Relaxed structures from a DFT study of these cases:
- a Si vacancy with added 3 H near the interface of Si3N4 on Si(001)
- a Si vacancy near the interface of Si3N4 on Si(001)

They can include metastable forms and reference structures, such as a clean host or a free molecule. Learned potentials proposed many of the starting structures, and made any amorphous part.

A periodic cell (H21N72Si162, charge -1), relaxed in HSE06:
255
Lattice="11.5491 0 0 0 11.5491 0 0.5542 0.4135 28.1478" pbc="T T T"
N 6.876 3.532 0.036
Si 6.559 8.943 0.026
N 11.416 5.006 0.119
N 6.55 10.63 0.117
H 0.103 5.978 0.272
N 4.049 3.936 0.472
N 4.157 0.218 0.573
Si 9.711 0.452 0.798
Si 9.925 4.553 0.984
Si 9.718 8.475 0.959
Si 2.495 3.456 1.147
Si 5.651 3.797 1.215
Si 2.55 11.515 1.234
Si 2.827 7.718 1.345
Si 5.645 11.405 1.409
Si 5.22 7.829 1.553
Si 9.965 2.362 2.217
Si 2.135 5.654 2.348
Si 9.778 6.391 2.373
Si 5.894 5.804 2.512
Si 9.639 10.203 2.482
Si 5.995 1.91 2.574
Si 2.175 9.636 2.58
Si 2.273 1.799 2.704
Si 5.723 9.674 2.931
Si 8.038 2.154 3.726
Si 0.192 6.05 3.701
Si 0.204 2.142 3.785
Si 7.883 6.047 3.774
Si 0.108 9.878 3.766
Si 3.974 5.767 3.889
Si 7.833 9.844 3.953
Si 4.151 1.924 4.056
Si 3.848 9.733 4.223
Si 0.189 4.101 5.109
Si 7.936 4.072 5.117
Si 0.177 7.922 5.141
Si 0.171 0.218 5.192
Si 7.9 0.264 5.227
Si 7.86 7.882 5.243
Si 4.053 3.921 5.302
Si 3.956 7.696 5.317
Si 4.011 0.119 5.497
Si 9.837 4.049 6.516
Si 9.818 0.172 6.6
Si 2.068 4.023 6.564
Si 6.026 4.024 6.56
Si 2.029 7.842 6.615
Si 5.936 7.836 6.598
Si 9.82 7.854 6.552
Si 2.018 0.197 6.69
Si 6.019 0.18 6.685
Si 9.82 2.141 7.917
Si 9.828 5.941 7.931
Si 2.045 2.146 7.99
Si 5.982 2.139 7.981
Si 2.063 5.925 7.96
Si 5.973 5.927 7.954
Si 2.074 9.763 7.978
Si 5.976 9.751 7.976
Si 9.814 9.762 7.952
Si 4.015 2.144 9.3
Si 7.917 2.137 9.313
Si 4.017 5.95 9.287
Si 7.898 5.941 9.293
Si 11.723 5.925 9.341
Si 7.891 9.735 9.336
Si 4.025 9.77 9.311
Si 11.693 2.14 9.353
Si 11.722 9.739 9.355
Si 4.023 0.178 10.608
Si 7.893 0.175 10.608
Si 11.723 0.166 10.635
Si 4.01 4.062 10.681
Si 7.886 4.061 10.693
Si 11.729 4.051 10.744
Si 4.025 7.839 10.7
Si 7.881 7.807 10.72
Si 11.741 7.812 10.751
Si 5.957 0.209 11.937
Si 2.107 0.194 11.972
Si 5.935 4.067 12.033
Si 9.801 11.665 11.973
Si 2.126 4.06 12.101
Si 9.794 4.068 12.07
Si 2.133 7.833 12.13
Si 5.939 7.816 12.087
Si 9.797 7.778 12.093
Si 5.875 2.122 13.32
Si 9.797 2.068 13.257
Si 5.982 9.842 13.28
Si 2.169 2.089 13.372
Si 9.8 9.741 13.354
Si 2.112 9.852 13.358
Si 5.897 5.898 13.537
Si 2.151 5.92 13.591
Si 9.794 5.91 13.57
Si 7.853 2.008 14.532
Si 11.72 2.042 14.573
Si 4.088 10.057 14.609
Si 7.872 9.735 14.686
Si 11.714 9.764 14.707
Si 4.043 2.107 14.826
Si 7.815 5.836 14.916
Si 11.748 5.921 14.95
Si 4.051 5.897 15.087
Si 4.138 8.184 15.932
Si 7.88 11.718 15.944
Si 11.576 11.735 15.965
Si 7.853 3.731 16.08
Si 11.699 3.812 16.084
Si 3.975 0.241 16.209
Si 7.773 7.856 16.152
Si 11.838 7.948 16.227
Si 3.988 3.794 16.542
H 1.309 11.782 16.69
H 9.628 9.801 17.11
Si 9.702 0.702 17.289
Si 9.789 3.167 17.286
Si 9.751 8.311 17.3
Si 6.027 11.689 17.338
Si 2.379 8.523 17.377
Si 5.89 8.51 17.455
Si 6.148 3.195 17.645
Si 1.798 3.455 17.735
H 2.601 10.813 17.78
H 2.204 1.197 18.117
N 6.103 10.113 18.142
N 2.243 10.004 18.294
N 6.28 1.539 18.45
N 1.662 1.91 18.601
N 2.723 7.301 18.558
N 5.616 7.348 18.726
H 6.345 6.644 18.793
H 6.864 10.08 18.826
N 9.79 4.009 18.88
N 6.63 4.322 18.946
N 1.28 4.637 18.955
H 11.54 7.197 18.955
Si 4.153 6.786 19.408
N 11.182 9.906 19.407
Si 9.993 11.178 19.395
N 3.991 5.057 19.464
Si 1.331 7.291 19.576
Si 9.87 8.736 19.605
Si 8.208 4.071 19.669
Si 1.31 10.129 19.743
Si 11.308 4.284 19.772
Si 0.824 1.427 20.062
N 8.816 10.103 20.127
N 10.726 0.891 20.237
Si 6.416 1.686 20.203
Si 5.356 4.278 20.194
Si 2.437 4.888 20.296
H 10.092 1.658 20.428
N 7.815 2.632 20.623
N 1.612 8.712 20.569
N 5.1 2.686 20.704
N 0.506 2.982 20.686
N 1.658 11.547 20.74
N 1.728 6.323 20.883
H 4.016 10.22 20.881
N 9.322 7.785 20.984
H 6.172 8.694 21.01
N 8.375 5.065 21.082
N 4.15 7.15 21.183
N 10.923 5.093 21.288
N 6.006 0.569 21.513
Si 2.579 7.718 21.538
H 6.512 5.766 21.598
Si 8.386 9.242 21.583
N 5.773 5.08 21.671
Si 9.576 6.171 21.68
N 6.658 9.244 21.714
N 3.087 4.363 21.833
N 4.009 10.394 21.887
Si 8.295 3.605 21.991
Si 11.241 3.523 22.062
Si 4.889 1.789 22.158
Si 4.278 5.688 22.209
Si 2.667 11.472 22.2
Si 5.722 10.579 22.283
N 3.173 1.571 22.376
N 9.78 2.792 22.381
H 11.611 8.689 22.419
Si 2.501 3.101 22.847
H 11.019 11.597 22.804
N 11.32 7.967 23.065
N 2.426 8.075 23.127
N 0.816 3.056 23.231
N 8.983 9.558 23.227
N 9.264 6.442 23.413
N 7.997 3.821 23.708
N 5.442 2.027 23.821
Si 9.823 8.099 23.817
N 2.092 10.844 23.784
N 10.892 11.55 23.813
N 8.228 0.954 23.869
Si 9.107 2.427 23.901
N 4.219 5.937 23.92
Si 1.117 7.431 23.943
N 6.069 10.817 24
N 1.364 5.791 24.126
H 4.428 7.933 24.246
Si 9.235 11.09 24.179
Si 2.669 9.26 24.308
Si 6.592 0.878 24.443
N 3.078 3.516 24.39
Si 8.391 5.339 24.475
H 0.605 5.281 24.564
N 4.301 8.833 24.698
Si 11.986 2.747 24.849
Si 2.833 5.192 24.755
Si 0.805 11.547 24.762
N 7.036 6.294 24.898
Si 5.489 5.635 25.022
N 10.277 2.529 25.072
Si 4.468 2.786 25.072
N 1.411 8.447 25.328
Si 5.566 9.772 25.283
N 1.297 1.486 25.536
N 10.101 8.405 25.546
N 5.234 4.133 25.795
N 11.948 4.079 25.924
N 8.809 10.836 25.854
N 9.121 4.905 26.01
N 11.892 10.724 26.137
N 6.579 1.001 26.188
Si 11.663 9.049 26.248
N 3.931 1.718 26.317
Si 10.303 3.734 26.253
N 6.986 8.835 26.283
Si 8.823 9.225 26.349
Si 6.766 7.069 26.447
N 2.818 5.328 26.499
N 4.763 10.57 26.527
N 5.191 6.511 26.573
Si 2.314 1.711 26.94
Si 5.045 0.624 27.002
H 4.036 10.033 26.976
Si 8.001 11.931 27.031
Si 4.444 5.053 27.075
Si 1.426 4.562 27.173
H 10.217 3.249 27.632
Si 8.588 5.091 27.679
N 7.785 6.585 27.699
Si 11.996 11.08 27.816
N 9.029 1.316 27.909
N 2.075 3.172 27.945
N 11.598 9.26 28.015
N 2.036 11.88 27.997
H 7.772 2.981 28.129
H 8.382 7.318 28.068
H 2.998 8.315 28.065
N 8.842 8.997 28.057

A periodic cell (H21N72Si162, charge +1), relaxed in HSE06:
255
Lattice="11.5491 0 0 0 11.5491 0 0.5542 0.4135 28.1478" pbc="T T T"
N 6.867 3.532 0.037
Si 6.551 8.945 0.034
N 11.41 5.009 0.121
N 6.541 10.632 0.121
H 0.088 5.985 0.263
N 4.042 3.938 0.474
N 4.151 0.223 0.578
Si 9.706 0.453 0.799
Si 9.921 4.554 0.987
Si 9.712 8.474 0.963
Si 2.489 3.456 1.15
Si 5.644 3.798 1.216
Si 2.545 11.516 1.238
Si 2.822 7.716 1.344
Si 5.638 11.408 1.412
Si 5.214 7.828 1.556
Si 9.964 2.364 2.215
Si 2.131 5.653 2.346
Si 9.774 6.393 2.374
Si 5.891 5.803 2.51
Si 9.635 10.205 2.483
Si 5.993 1.911 2.574
Si 2.173 9.633 2.58
Si 2.272 1.799 2.708
Si 5.719 9.674 2.932
Si 8.038 2.154 3.72
Si 0.191 6.05 3.697
Si 0.203 2.143 3.782
Si 7.88 6.047 3.77
Si 0.106 9.877 3.761
Si 3.972 5.765 3.886
Si 7.83 9.843 3.95
Si 4.152 1.924 4.055
Si 3.845 9.73 4.223
Si 0.19 4.102 5.102
Si 7.936 4.073 5.11
Si 0.179 7.922 5.133
Si 0.172 0.218 5.184
Si 7.901 0.264 5.22
Si 7.861 7.881 5.237
Si 4.056 3.921 5.299
Si 3.959 7.692 5.314
Si 4.012 0.117 5.493
Si 9.838 4.048 6.504
Si 9.822 7.853 6.54
Si 9.819 0.17 6.589
Si 2.07 4.023 6.555
Si 6.031 4.025 6.556
Si 2.03 7.841 6.606
Si 5.94 7.832 6.595
Si 2.018 0.196 6.681
Si 6.022 0.178 6.677
Si 9.824 2.14 7.901
Si 2.067 5.925 7.948
Si 9.832 5.941 7.915
Si 9.818 9.761 7.938
Si 2.049 2.145 7.977
Si 5.988 2.137 7.97
Si 5.982 5.926 7.956
Si 2.078 9.762 7.965
Si 5.983 9.75 7.966
Si 4.02 2.145 9.283
Si 7.925 2.136 9.297
Si 11.695 2.141 9.335
Si 4.019 5.949 9.276
Si 7.917 5.941 9.291
Si 11.724 5.921 9.322
Si 7.899 9.733 9.326
Si 11.727 9.736 9.339
Si 4.03 9.765 9.295
Si 4.036 0.175 10.584
Si 7.907 0.175 10.592
Si 11.728 0.166 10.611
Si 11.73 4.05 10.725
Si 4.014 4.059 10.666
Si 7.903 4.053 10.682
Si 4.029 7.839 10.688
Si 7.896 7.813 10.715
Si 11.743 7.806 10.728
Si 2.116 0.192 11.938
Si 5.968 0.21 11.913
Si 5.947 4.083 12.005
Si 9.818 11.667 11.961
Si 2.123 4.067 12.079
Si 9.811 4.069 12.067
Si 2.127 7.812 12.107
Si 5.949 7.8 12.066
Si 9.819 7.777 12.091
Si 6.028 9.832 13.235
Si 2.185 2.085 13.331
Si 5.919 2.135 13.275
Si 9.809 2.056 13.257
Si 2.1 9.845 13.307
Si 9.809 9.76 13.353
Si 5.9 5.893 13.532
Si 2.148 5.911 13.584
Si 9.788 5.909 13.563
Si 7.869 2.026 14.532
Si 4.099 9.933 14.51
Si 11.77 2.068 14.589
Si 7.884 9.713 14.684
Si 11.758 9.715 14.732
Si 4.075 2.22 14.75
Si 7.813 5.839 14.912
Si 11.739 5.908 14.928
Si 4.046 5.883 15.078
Si 11.273 11.727 15.811
Si 4.189 0.238 15.943
Si 4.14 8.153 15.945
Si 7.877 11.709 15.904
Si 7.844 3.742 16.084
Si 11.69 3.827 16.101
Si 7.779 7.85 16.16
Si 11.821 7.898 16.244
H 2.865 0.333 16.637
Si 3.99 3.812 16.567
H 9.656 9.8 17.095
Si 9.774 3.197 17.299
Si 9.745 8.312 17.319
Si 9.649 0.739 17.368
Si 2.357 8.505 17.356
Si 6.067 11.68 17.401
Si 5.896 8.497 17.462
H 2.099 10.813 17.591
Si 6.152 3.206 17.658
Si 1.778 3.447 17.744
H 2.218 1.172 18.191
N 2.122 10.02 18.215
N 6.084 10.107 18.16
N 6.276 1.533 18.459
N 2.74 7.323 18.548
N 1.581 1.867 18.555
N 5.621 7.344 18.725
H 6.37 6.67 18.842
N 9.78 4.022 18.882
H 11.565 7.223 18.93
H 6.775 10.06 18.915
N 6.623 4.319 18.952
N 1.277 4.627 18.959
N 3.985 5.057 19.45
Si 4.158 6.786 19.415
N 11.14 9.906 19.454
Si 9.953 11.16 19.468
Si 1.345 7.309 19.57
Si 9.829 8.728 19.629
Si 8.2 4.074 19.686
Si 1.274 10.136 19.745
Si 11.299 4.289 19.785
Si 0.785 1.423 20.073
N 8.762 10.093 20.14
N 10.68 0.904 20.244
Si 6.41 1.683 20.233
Si 5.341 4.275 20.204
Si 2.435 4.898 20.302
H 10.054 1.652 20.523
N 1.66 8.733 20.535
N 7.811 2.63 20.625
N 5.086 2.679 20.701
N 0.489 2.978 20.683
N 1.635 11.554 20.727
N 1.729 6.34 20.872
H 4.014 10.25 20.874
N 9.284 7.775 20.987
N 8.369 5.061 21.093
H 6.11 8.624 21.104
N 4.154 7.151 21.18
N 10.919 5.096 21.291
N 5.993 0.561 21.518
Si 2.587 7.733 21.539
H 6.515 5.75 21.609
Si 8.348 9.223 21.614
N 5.763 5.077 21.67
Si 9.569 6.169 21.699
N 6.624 9.232 21.737
N 3.082 4.366 21.828
N 3.99 10.4 21.882
Si 8.289 3.601 22.007
Si 11.232 3.523 22.073
Si 4.874 1.785 22.169
Si 4.274 5.688 22.222
Si 2.65 11.474 22.21
Si 5.7 10.575 22.305
N 3.156 1.574 22.366
N 9.773 2.784 22.38
H 11.595 8.756 22.499
H 11.008 11.585 22.812
Si 2.494 3.104 22.853
N 11.303 7.96 23.051
N 2.41 8.084 23.122
N 0.81 3.055 23.23
N 8.972 9.55 23.232
N 9.263 6.437 23.424
N 7.993 3.817 23.714
N 5.431 2.028 23.821
Si 9.816 8.093 23.835
N 2.075 10.844 23.78
N 10.88 11.543 23.82
N 8.217 0.951 23.868
Si 9.101 2.42 23.911
N 4.212 5.943 23.923
Si 1.104 7.429 23.939
N 6.053 10.821 24.01
N 1.357 5.789 24.117
Si 9.222 11.088 24.189
H 4.414 7.93 24.262
Si 2.656 9.262 24.315
N 3.074 3.521 24.388
Si 6.582 0.88 24.453
Si 8.383 5.335 24.49
H 0.603 5.284 24.571
N 4.289 8.839 24.694
Si 2.825 5.196 24.761
Si 0.793 11.55 24.771
Si 11.983 2.75 24.854
N 7.03 6.296 24.899
Si 5.483 5.639 25.029
N 10.275 2.529 25.074
Si 4.46 2.788 25.079
N 1.395 8.448 25.32
Si 5.554 9.77 25.296
N 1.293 1.488 25.536
N 10.092 8.408 25.553
N 5.226 4.137 25.796
N 11.944 4.085 25.921
N 8.797 10.837 25.859
N 9.115 4.902 26.016
N 11.888 10.723 26.143
N 6.57 1.007 26.193
N 3.923 1.72 26.319
Si 10.3 3.734 26.259
N 6.976 8.837 26.287
Si 11.655 9.049 26.256
Si 8.812 9.227 26.357
N 2.811 5.332 26.5
Si 6.76 7.072 26.454
N 4.75 10.573 26.534
N 5.183 6.514 26.574
Si 2.307 1.712 26.947
Si 5.037 0.627 27.008
H 4.028 10.037 26.993
Si 7.993 11.935 27.038
Si 4.437 5.056 27.079
Si 1.419 4.565 27.177
H 10.228 3.249 27.638
Si 8.581 5.09 27.686
N 7.78 6.585 27.702
Si 11.991 11.079 27.823
N 9.024 1.319 27.911
N 2.067 3.174 27.948
N 11.593 9.258 28.02
N 2.03 11.882 28.002
H 7.761 2.98 28.127
H 8.376 7.318 28.074
H 2.994 8.314 28.064
N 8.835 8.999 28.064
